Computed values

According to LAK + Boltzmann transport with a constant relaxation time, ZrCuGe [Pnma] (relaxed using the r2SCAN functional, b the shortest axis and c the longest) (remark: the same calculation in r2SCAN missed its lab check on Hall coefficients for a constant mean free path) has a weak-field ordinary Hall coefficient at 295 K with the magnetic field along the a axis of 4.73 ×10⁻¹⁰ m³/C, an ordinary low-field Hall coefficient R$_H$ for B ∥ b at 295 K (negative for electrons) of 3.66 ×10⁻¹⁰ m³/C, an ordinary weak-field Hall coefficient at 295 K with the field along the c axis (negative for electron-like carriers) of 2.85 ×10⁻¹⁰ m³/C and an orientation-averaged normal Hall coefficient at 295 K (low field, negative for n-type conduction) of 3.75 ×10⁻¹⁰ m³/C. At the r2SCAN + SOC + Boltzmann transport with a constant relaxation time level, Ca$_2$Ag$_7$ [Cmcm] (relaxed using the r2SCAN functional, b the shortest axis and c the longest) (remark: the same calculation in r2SCAN missed its lab check on Hall coefficients for a constant mean free path) shows a weak-field ordinary Hall coefficient at 295 K with the magnetic field along the a axis of 2.99 ×10⁻¹⁰ m³/C, an ordinary low-field Hall coefficient R$_H$ for B ∥ b at 295 K (negative for electrons) of 1.13 ×10⁻¹⁰ m³/C, an ordinary weak-field Hall coefficient at 295 K with the field along the c axis (negative for electron-like carriers) of 4.67 ×10⁻¹⁰ m³/C and an orientation-averaged normal Hall coefficient at 295 K (low field, negative for n-type conduction) of 2.93 ×10⁻¹⁰ m³/C. At the PBEsol + Boltzmann transport with a constant mean free path level, NaCl-type YS (structure optimized with r2SCAN) (remark: the same calculation in r2SCAN missed its lab check) shows a weak-field ordinary Hall coefficient at 295 K of -2.09 ×10⁻¹⁰ m³/C. According to PBEsol + Boltzmann transport with a constant mean free path, AgAuTe4 [P2/c] (r2SCAN structure, axes b < a < c) (remark: the same calculation in r2SCAN missed its lab check; without dispersion, so weakly bound layers or chains may lie too far apart; its Fermi surface is small, so slight doping could change this greatly; it has a gap, or nearly one, in some functional, so may be no metal; so anisotropic that a polycrystal's value can lie far from the mean) has an orientation-averaged normal Hall coefficient at 295 K (low field, negative for n-type conduction) of 12.9 ×10⁻¹⁰ m³/C. At the LAK + Boltzmann transport with a constant relaxation time level, δ′-Ti$_2$N (structure optimized with r2SCAN) (remark: the same calculation in r2SCAN missed its lab check on Hall coefficients for a constant mean free path; the mean Hall coefficient's sign depends on the scattering that is assumed) shows a weak-field ordinary Hall coefficient at 295 K with the magnetic field along the a axis of -1.37 ×10⁻¹⁰ m³/C, an ordinary weak-field Hall coefficient at 295 K with the field along the c axis (negative for electron-like carriers) of 0.246 ×10⁻¹⁰ m³/C and an orientation-averaged normal Hall coefficient at 295 K (low field, negative for n-type conduction) of -0.831 ×10⁻¹⁰ m³/C. According to HSE06 + Boltzmann transport with a constant mean free path, TaRuTe$_4$ [Pmn2$_1$] (relaxed using the r2SCAN functional, a the shortest axis and c the longest) (remark: the same calculation in r2SCAN missed its lab check; without dispersion, so weakly bound layers or chains may lie too far apart; a component's sign depends on the scattering that is assumed; so anisotropic that a polycrystal's value can lie far from the mean) has a weak-field ordinary Hall coefficient at 295 K with the magnetic field along the a axis of 71.0 ×10⁻¹⁰ m³/C, an ordinary low-field Hall coefficient R$_H$ for B ∥ b at 295 K (negative for electrons) of -1.76 ×10⁻¹⁰ m³/C, an ordinary weak-field Hall coefficient at 295 K with the field along the c axis (negative for electron-like carriers) of -0.976 ×10⁻¹⁰ m³/C and an orientation-averaged normal Hall coefficient at 295 K (low field, negative for n-type conduction) of 22.8 ×10⁻¹⁰ m³/C. At the PBEsol + Boltzmann transport with a constant relaxation time level, rock-salt TiC [Fm-3m] (r2SCAN structure) (remark: the same calculation in r2SCAN missed its lab check on Hall coefficients for a constant mean free path; the mean Hall coefficient's sign depends on the scattering that is assumed) shows a weak-field ordinary Hall coefficient at 295 K of -0.945 ×10⁻¹⁰ m³/C. According to HSE06 + Boltzmann transport with a constant relaxation time, In$_5$Bi$_3$ [I4/mcm] (structure optimized with r2SCAN) (remark: the same calculation in r2SCAN missed its lab check on Hall coefficients for a constant mean free path; without dispersion, so weakly bound layers or chains may lie too far apart; a component's sign depends on the scattering that is assumed; may not be converged) has a weak-field ordinary Hall coefficient at 295 K with the magnetic field along the a axis of -4.70 ×10⁻¹⁰ m³/C, an ordinary weak-field Hall coefficient at 295 K with the field along the c axis (negative for electron-like carriers) of -0.152 ×10⁻¹⁰ m³/C and an orientation-averaged normal Hall coefficient at 295 K (low field, negative for n-type conduction) of -3.19 ×10⁻¹⁰ m³/C. At the LAK + Boltzmann transport with a constant relaxation time level, HfNi$_3$ [P6$_3$/mmc] (structure optimized with r2SCAN) (remark: the same calculation in r2SCAN missed its lab check on Hall coefficients for a constant mean free path; the mean Hall coefficient's sign depends on the scattering that is assumed; so anisotropic that a polycrystal's value can lie far from the mean) shows a weak-field ordinary Hall coefficient at 295 K with the magnetic field along the a axis of 29.9 ×10⁻¹⁰ m³/C, an ordinary weak-field Hall coefficient at 295 K with the field along the c axis (negative for electron-like carriers) of 62.7 ×10⁻¹⁰ m³/C and an orientation-averaged normal Hall coefficient at 295 K (low field, negative for n-type conduction) of 40.8 ×10⁻¹⁰ m³/C. At the r2SCAN + Boltzmann transport with a constant mean free path level, L12 TaIr3 [Pm-3m] (r2SCAN structure) (remark: this method missed its lab check; the bands' parts of the mean Hall coefficient nearly cancel, so unequal scattering could change even its sign) shows a weak-field ordinary Hall coefficient at 295 K of 0.339 ×10⁻¹⁰ m³/C. According to r2SCAN + SOC + Boltzmann transport with a constant relaxation time, CaPtSi [P21/c] (r2SCAN structure, axes b < a < c) (remark: the same calculation in r2SCAN missed its lab check on Hall coefficients for a constant mean free path; a component's sign depends on the scattering that is assumed) has an orientation-averaged normal Hall coefficient at 295 K (low field, negative for n-type conduction) of 7.19 ×10⁻¹⁰ m³/C. At the HSE06 + Boltzmann transport with a constant mean free path level, LaAu [Cmcm] (r2SCAN structure, axes a < c < b) (remark: the same calculation in r2SCAN missed its lab check; the mean Hall coefficient's sign depends on the scattering that is assumed) shows a weak-field ordinary Hall coefficient at 295 K with the magnetic field along the a axis of -1.08 ×10⁻¹⁰ m³/C, an ordinary low-field Hall coefficient R$_H$ for B ∥ b at 295 K (negative for electrons) of -1.30 ×10⁻¹⁰ m³/C, an ordinary weak-field Hall coefficient at 295 K with the field along the c axis (negative for electron-like carriers) of 1.36 ×10⁻¹⁰ m³/C and an orientation-averaged normal Hall coefficient at 295 K (low field, negative for n-type conduction) of -0.343 ×10⁻¹⁰ m³/C. According to r2SCAN + SOC + Boltzmann transport with a constant mean free path, LuPd3 [Pm-3m] (r2SCAN structure) (remark: the same calculation in r2SCAN missed its lab check) has a weak-field ordinary Hall coefficient at 295 K of 2.83 ×10⁻¹⁰ m³/C. At the LAK + Boltzmann transport with a constant relaxation time level, YRh5 [P6/mmm] (r2SCAN structure) (remark: the same calculation in r2SCAN missed its lab check on Hall coefficients for a constant mean free path) shows a weak-field ordinary Hall coefficient at 295 K with the magnetic field along the a axis of 0.408 ×10⁻¹⁰ m³/C, an ordinary weak-field Hall coefficient at 295 K with the field along the c axis (negative for electron-like carriers) of 0.745 ×10⁻¹⁰ m³/C and an orientation-averaged normal Hall coefficient at 295 K (low field, negative for n-type conduction) of 0.520 ×10⁻¹⁰ m³/C. According to r2SCAN + SOC + Boltzmann transport with a constant relaxation time, AlB2-type NbB$_2$ (structure optimized with r2SCAN) (remark: the same calculation in r2SCAN missed its lab check on Hall coefficients for a constant mean free path) has a weak-field ordinary Hall coefficient at 295 K with the magnetic field along the a axis of -1.29 ×10⁻¹⁰ m³/C, an ordinary weak-field Hall coefficient at 295 K with the field along the c axis (negative for electron-like carriers) of -0.855 ×10⁻¹⁰ m³/C and an orientation-averaged normal Hall coefficient at 295 K (low field, negative for n-type conduction) of -1.14 ×10⁻¹⁰ m³/C. According to LAK + Boltzmann transport with a constant mean free path, ScRhSi2 [Pnma] (r2SCAN structure, axes b < a < c) (remark: the same calculation in r2SCAN missed its lab check; may not be converged; so anisotropic that a polycrystal's value can lie far from the mean) has a weak-field ordinary Hall coefficient at 295 K with the magnetic field along the a axis of -8.59 ×10⁻¹⁰ m³/C, an ordinary low-field Hall coefficient R$_H$ for B ∥ b at 295 K (negative for electrons) of 0.208 ×10⁻¹⁰ m³/C, an ordinary weak-field Hall coefficient at 295 K with the field along the c axis (negative for electron-like carriers) of 12.4 ×10⁻¹⁰ m³/C and an orientation-averaged normal Hall coefficient at 295 K (low field, negative for n-type conduction) of 1.33 ×10⁻¹⁰ m³/C. According to r2SCAN + SOC + Boltzmann transport with a constant relaxation time, Ni4Au2Si7 [C2/m] (r2SCAN structure, axes b < c < a) (remark: the same calculation in r2SCAN missed its lab check on Hall coefficients for a constant mean free path; so anisotropic that a polycrystal's value can lie far from the mean) has an orientation-averaged normal Hall coefficient at 295 K (low field, negative for n-type conduction) of 8.01 ×10⁻¹⁰ m³/C. At the LAK + Boltzmann transport with a constant mean free path level, Re$_3$N [P-6m2] (structure optimized with r2SCAN) (remark: the same calculation in r2SCAN missed its lab check) shows a weak-field ordinary Hall coefficient at 295 K with the magnetic field along the a axis of 0.180 ×10⁻¹⁰ m³/C, an ordinary weak-field Hall coefficient at 295 K with the field along the c axis (negative for electron-like carriers) of -1.88 ×10⁻¹⁰ m³/C and an orientation-averaged normal Hall coefficient at 295 K (low field, negative for n-type conduction) of -0.506 ×10⁻¹⁰ m³/C. At the LAK + Boltzmann transport with a constant mean free path level, Au$_3$Cd$_5$ [I4/mcm] (structure optimized with r2SCAN) (remark: the same calculation in r2SCAN missed its lab check) shows a weak-field ordinary Hall coefficient at 295 K with the magnetic field along the a axis of -4.58 ×10⁻¹⁰ m³/C, an ordinary weak-field Hall coefficient at 295 K with the field along the c axis (negative for electron-like carriers) of -8.79 ×10⁻¹⁰ m³/C and an orientation-averaged normal Hall coefficient at 295 K (low field, negative for n-type conduction) of -5.99 ×10⁻¹⁰ m³/C. According to PBEsol + Boltzmann transport with a constant mean free path, orthorhombic TiNiSi [Pnma] (r2SCAN structure, axes b < a < c) (remark: the same calculation in r2SCAN missed its lab check) has a weak-field ordinary Hall coefficient at 295 K with the magnetic field along the a axis of -126 ×10⁻¹⁰ m³/C, an ordinary low-field Hall coefficient R$_H$ for B ∥ b at 295 K (negative for electrons) of 42.7 ×10⁻¹⁰ m³/C, an ordinary weak-field Hall coefficient at 295 K with the field along the c axis (negative for electron-like carriers) of 33.1 ×10⁻¹⁰ m³/C and an orientation-averaged normal Hall coefficient at 295 K (low field, negative for n-type conduction) of -16.8 ×10⁻¹⁰ m³/C. According to LAK + Boltzmann transport with a constant relaxation time, C15 CaPt$_2$ [Fd-3m] (structure optimized with r2SCAN) (remark: the same calculation in r2SCAN missed its lab check on Hall coefficients for a constant mean free path; the mean Hall coefficient's sign depends on the scattering that is assumed) has a weak-field ordinary Hall coefficient at 295 K of 1.76 ×10⁻¹⁰ m³/C. At the r2SCAN + Boltzmann transport with a constant relaxation time level, silver subfluoride (Ag$_2$F) (structure optimized with r2SCAN) (remark: this method missed its lab check on Hall coefficients for a constant mean free path; so anisotropic that a polycrystal's value can lie far from the mean) shows a weak-field ordinary Hall coefficient at 295 K with the magnetic field along the a axis of -5.88 ×10⁻¹⁰ m³/C, an ordinary weak-field Hall coefficient at 295 K with the field along the c axis (negative for electron-like carriers) of -2.86 ×10⁻¹⁰ m³/C and an orientation-averaged normal Hall coefficient at 295 K (low field, negative for n-type conduction) of -4.87 ×10⁻¹⁰ m³/C. At the r2SCAN + Boltzmann transport with a constant relaxation time level, AgAuZn$_2$ [Fm-3m] (structure optimized with r2SCAN) (remark: this method missed its lab check on Hall coefficients for a constant mean free path) shows a weak-field ordinary Hall coefficient at 295 K of 0.477 ×10⁻¹⁰ m³/C. At the HSE06 + Boltzmann transport with a constant mean free path level, CaPdIn$_2$ [Cmcm] (at the r2SCAN equilibrium geometry, lattice constants ordered a < c < b) (remark: the same calculation in r2SCAN missed its lab check; a component's sign depends on the scattering that is assumed) shows a weak-field ordinary Hall coefficient at 295 K with the magnetic field along the a axis of -0.719 ×10⁻¹⁰ m³/C, an ordinary low-field Hall coefficient R$_H$ for B ∥ b at 295 K (negative for electrons) of 4.21 ×10⁻¹⁰ m³/C, an ordinary weak-field Hall coefficient at 295 K with the field along the c axis (negative for electron-like carriers) of -0.728 ×10⁻¹⁰ m³/C and an orientation-averaged normal Hall coefficient at 295 K (low field, negative for n-type conduction) of 0.919 ×10⁻¹⁰ m³/C. At the r2SCAN + Boltzmann transport with a constant mean free path level, LuSn$_2$ [Cmcm] (at the r2SCAN equilibrium geometry, lattice constants ordered c < a < b) (remark: this method missed its lab check; the mean Hall coefficient's sign depends on the scattering that is assumed; the bands' parts of the mean Hall coefficient nearly cancel, so unequal scattering could change even its sign) shows a weak-field ordinary Hall coefficient at 295 K with the magnetic field along the a axis of 0.631 ×10⁻¹⁰ m³/C, an ordinary low-field Hall coefficient R$_H$ for B ∥ b at 295 K (negative for electrons) of -0.238 ×10⁻¹⁰ m³/C, an ordinary weak-field Hall coefficient at 295 K with the field along the c axis (negative for electron-like carriers) of -0.082 ×10⁻¹⁰ m³/C and an orientation-averaged normal Hall coefficient at 295 K (low field, negative for n-type conduction) of 0.104 ×10⁻¹⁰ m³/C. At the r2SCAN + Boltzmann transport with electron-phonon scattering level, CrB-type YSi (c < a < b setting) (remark: this method missed its lab check on Hall coefficients for a constant mean free path; so anisotropic that a polycrystal's value can lie far from the mean) shows a weak-field ordinary Hall coefficient at 295 K with the magnetic field along the a axis of 1.12 ×10⁻¹⁰ m³/C, an ordinary low-field Hall coefficient R$_H$ for B ∥ b at 295 K (negative for electrons) of 5.36 ×10⁻¹⁰ m³/C, an ordinary weak-field Hall coefficient at 295 K with the field along the c axis (negative for electron-like carriers) of 6.74 ×10⁻¹⁰ m³/C, an orientation-averaged normal Hall coefficient at 295 K (low field, negative for n-type conduction) of 4.41 ×10⁻¹⁰ m³/C and a Hall mobility μ$_H$ limited by electron-phonon scattering (T = 295 K, from orientationally averaged quantities) of 19 cm²/Vs. At the LAK + Boltzmann transport with a constant mean free path level, Re7B3 [P63mc] (r2SCAN structure) (remark: the same calculation in r2SCAN missed its lab check; a component's sign depends on the scattering that is assumed) shows a weak-field ordinary Hall coefficient at 295 K with the magnetic field along the a axis of -0.310 ×10⁻¹⁰ m³/C, an ordinary weak-field Hall coefficient at 295 K with the field along the c axis (negative for electron-like carriers) of -1.95 ×10⁻¹⁰ m³/C and an orientation-averaged normal Hall coefficient at 295 K (low field, negative for n-type conduction) of -0.855 ×10⁻¹⁰ m³/C. According to r2SCAN + SOC + Boltzmann transport with a constant mean free path, AlB2-type YB$_2$ (structure optimized with r2SCAN) (remark: the same calculation in r2SCAN missed its lab check; the mean Hall coefficient's sign depends on the scattering that is assumed) has a weak-field ordinary Hall coefficient at 295 K with the magnetic field along the a axis of 0.947 ×10⁻¹⁰ m³/C, an ordinary weak-field Hall coefficient at 295 K with the field along the c axis (negative for electron-like carriers) of -0.523 ×10⁻¹⁰ m³/C and an orientation-averaged normal Hall coefficient at 295 K (low field, negative for n-type conduction) of 0.457 ×10⁻¹⁰ m³/C. At the r2SCAN + SOC + Boltzmann transport with a constant mean free path level, LaNi2AsN [Cmcm] (r2SCAN structure, axes a < c < b) (remark: the same calculation in r2SCAN missed its lab check; a component's sign depends on the scattering that is assumed) shows a weak-field ordinary Hall coefficient at 295 K with the magnetic field along the a axis of 0.953 ×10⁻¹⁰ m³/C, an ordinary low-field Hall coefficient R$_H$ for B ∥ b at 295 K (negative for electrons) of -0.301 ×10⁻¹⁰ m³/C, an ordinary weak-field Hall coefficient at 295 K with the field along the c axis (negative for electron-like carriers) of -1.60 ×10⁻¹⁰ m³/C and an orientation-averaged normal Hall coefficient at 295 K (low field, negative for n-type conduction) of -0.317 ×10⁻¹⁰ m³/C. At the r2SCAN + SOC + Boltzmann transport with a constant mean free path level, Nb$_2$AlC MAX phase (structure optimized with r2SCAN) (remark: the same calculation in r2SCAN missed its lab check; so anisotropic that a polycrystal's value can lie far from the mean) shows a weak-field ordinary Hall coefficient at 295 K with the magnetic field along the a axis of -3.17 ×10⁻¹⁰ m³/C, an ordinary weak-field Hall coefficient at 295 K with the field along the c axis (negative for electron-like carriers) of -1.31 ×10⁻¹⁰ m³/C and an orientation-averaged normal Hall coefficient at 295 K (low field, negative for n-type conduction) of -2.55 ×10⁻¹⁰ m³/C. According to LAK + Boltzmann transport with a constant relaxation time, Heusler Cu2HfAl [Fm-3m] (r2SCAN structure) (remark: the same calculation in r2SCAN missed its lab check on Hall coefficients for a constant mean free path) has a weak-field ordinary Hall coefficient at 295 K of -2.14 ×10⁻¹⁰ m³/C. At the PBEsol + Boltzmann transport with a constant relaxation time level, Ta$_3$AlC$_2$ MAX phase (structure optimized with r2SCAN) (remark: the same calculation in r2SCAN missed its lab check on Hall coefficients for a constant mean free path) shows a weak-field ordinary Hall coefficient at 295 K with the magnetic field along the a axis of 0.766 ×10⁻¹⁰ m³/C, an ordinary weak-field Hall coefficient at 295 K with the field along the c axis (negative for electron-like carriers) of -67.3 ×10⁻¹⁰ m³/C and an orientation-averaged normal Hall coefficient at 295 K (low field, negative for n-type conduction) of -21.9 ×10⁻¹⁰ m³/C.